First-principles data

crystal	space group	theory	density of states within about 0.4 eV of the Fermi energy [states/eV per atom]
Ti7HfS8	P-6m2, #187	v2-sregTM	0.272